Simulation summary

Q: What does PET-OMAD-S (machine-learned potential) give for 3C-SiC?
A: The ΔE (vs. P3m1 phase) is -2.08 meV atom⁻¹.